First-principles data

trigonal Mo1 Se1 Te3 W1 (P3m1), at 3 GPa by rev-vdW-DF2 => volume per atom 22.7 Å^3/atom
rhombohedral Lu2 O6 Sc1 Y1 (R3), -1% biaxial strain in the (11-20) plane by r2SCAN => volume per atom 14.1 Å^3/atom